Simulation summary

## Nb2TaCN2(010) slab (space group Imm2, orthorhombic), thickness t = 6.6 Å
DFT (PBE) results
density of states within about 0.2 eV of the Fermi level: 0.555 states/eV per atom

## PdCo(100) slab (space group Pmmn, orthorhombic), thickness t = 6.6 Å
DFT (PBEsol) results
density of states within about 0.2 eV of the Fermi level: 1.124 states/eV per atom
spin polarisation near the Fermi level: -69.53 %
largest spin moment on one atom: 2.042 μB

## Ni2GeSi, (001) film, about 12 Å thick (on the ordered crystal's own axes), with Sn for the outermost Ge
DFT (PBE) results
density of states within about 0.2 eV of the Fermi level: 0.425 states/eV per atom

## Au (space group Fm-3m), (111) surface, 4.7 Å film
WC results
density of states within about 0.2 eV of the Fermi level: 0.314 states/eV per atom

## HfSn (space group P213)
DFT (PBE) results
density of states within about 0.2 eV of the Fermi level: 0.815 states/eV per atom

## fluorite-type CuAl2(111) slab, thickness t = 9.9 Å
DFT (PBEsol) results
density of states within about 0.2 eV of the Fermi level: 0.506 states/eV per atom

## V2B3(001) slab (space group Cmcm, orthorhombic), thickness t = 8.9 Å
DFT (PBE) results
density of states within about 0.2 eV of the Fermi level: 0.449 states/eV per atom

## TiGeSi(010) slab (space group Fdd2, orthorhombic), thickness t = 10.8 Å
vdW-DF-cx results
density of states within about 0.2 eV of the Fermi level: 0.665 states/eV per atom

## PtPdSi2 (space group Pmc21)
DFT (PBE) results
density of states within about 0.2 eV of the Fermi level: 0.240 states/eV per atom

## Ga2NAs (space group P3m1, trigonal)
r²SCAN+rVV10 results
density of states within about 0.2 eV of the Fermi level: 0.122 states/eV per atom

## Al3Ba3SiGe2 (space group R32, rhombohedral)
r²SCAN+D3(BJ) results
density of states within about 0.2 eV of the Fermi level: 0.487 states/eV per atom

## Al2NiRh(110) slab (space group P4/mmm, tetragonal), thickness t = 6.2 Å
DFT (PBEsol) results
density of states within about 0.2 eV of the Fermi level: 0.481 states/eV per atom

## Ga2Ta3 (space group P4/mbm), (100) surface, 3.4 Å film
optB88-vdW results
density of states within about 0.2 eV of the Fermi level: 1.010 states/eV per atom

## ThHg2, (11-20) film, about 7 Å thick
rev-vdW-DF2 results
density of states within about 0.2 eV of the Fermi level: 1.000 states/eV per atom

## TaS2 (space group R-3m, rhombohedral), sheet, number of layers: 1
PBE+D3(BJ) results
density of states within about 0.2 eV of the Fermi level: 0.496 states/eV per atom

## Ru3Co (space group C2/m), (001) surface, 9.1 Å film
DFT (PBEsol) results
remark: doubtful
density of states within about 0.2 eV of the Fermi level: 1.429 states/eV per atom
largest spin moment on one atom: 0.913 μB

## L12 FeNi3(111) slab (space group Pm-3m, cubic), thickness t = 8.1 Å
r2SCAN meta-GGA results
density of states within about 0.2 eV of the Fermi level: 0.541 states/eV per atom
largest spin moment on one atom: 3.188 μB

## TiTaSi4 (space group F222), (110) surface, 8.3 Å film
r²SCAN+rVV10 results
density of states within about 0.2 eV of the Fermi level: 0.502 states/eV per atom

## MnP-type IrSi (space group Pnma)
DFT (PBE) results
density of states within about 0.2 eV of the Fermi level: 0.400 states/eV per atom

## Zr2HfCN2(10-10) slab (space group P-3m1, trigonal), thickness t = 11.2 Å
DFT (PBE) results
density of states within about 0.2 eV of the Fermi level: 0.304 states/eV per atom

## fcc Ni
DFT-LDA results
density of states within about 0.2 eV of the Fermi level: 1.776 states/eV per atom
mean Fermi velocity: 2.721 10⁵ m/s
spin polarisation near the Fermi level: -79.71 %
largest spin moment on one atom: 0.643 μB
observed: ordered moment = 0.6 μB (fcc, for Ni, 0 K, neutron diffraction)

## AuNa2(101) slab (space group I4/mcm, tetragonal), thickness t = 8.7 Å
DFT-LDA results
remark: doubtful
density of states within about 0.2 eV of the Fermi level: 0.322 states/eV per atom

## WGe2(110) slab (space group I4/mmm, tetragonal), thickness t = 9.4 Å
DFT-LDA results
density of states within about 0.2 eV of the Fermi level: 0.647 states/eV per atom

## W3Ta(010) slab (space group Cmmm, orthorhombic), thickness t = 4.5 Å
vdW-DF-C09 results
density of states within about 0.2 eV of the Fermi level: 1.107 states/eV per atom

## Hf2CSi (space group Imm2), (100) surface, 9.3 Å film
rev-vdW-DF2 results
density of states within about 0.2 eV of the Fermi level: 0.728 states/eV per atom

## FeTiS2(10-10) slab (space group P-3m1, trigonal), thickness t = 11.6 Å
vdW-DF2 results
remark: doubtful
density of states within about 0.2 eV of the Fermi level: 0.709 states/eV per atom
spin polarisation near the Fermi level: -60.43 %
largest spin moment on one atom: 2.635 μB

## Ti3CN2 (space group Immm, orthorhombic)
r2SCAN meta-GGA results
density of states within about 0.2 eV of the Fermi level: 0.347 states/eV per atom

## Au2PbP2 (space group Cmcm)
r2SCAN meta-GGA results
density of states within about 0.2 eV of the Fermi level: 0.317 states/eV per atom

## B2 CoAl (space group Pm-3m), (110) surface, 8.0 Å film
DFT (PBE) results
density of states within about 0.2 eV of the Fermi level: 0.711 states/eV per atom

## hcp Ru(10-10) slab (space group P63/mmc, hexagonal), thickness t = 7.1 Å
DFT (PBE) results
density of states within about 0.2 eV of the Fermi level: 1.476 states/eV per atom

## VHfSe4 (space group P2/m, monoclinic), sheet, 2-layer slab
DFT-LDA results
density of states within about 0.2 eV of the Fermi level: 0.567 states/eV per atom
spin polarisation near the Fermi level: 53.86 %
largest spin moment on one atom: 0.908 μB

## AlGaCu (space group F-43m, cubic)
DFT-LDA results
density of states within about 0.2 eV of the Fermi level: 0.289 states/eV per atom
mean Fermi velocity: 11.68 10⁵ m/s